Simulation summary

At the r2SCAN (Freysoldt) level, the complex of one Al impurity and an adjacent vacancy (CN = 4 vacant site) in polar-phase HfO2 with Δμ(O) = −3 eV (remark: Fermi level 2 eV below the conduction edge) shows a ΔEf of 3.84 eV.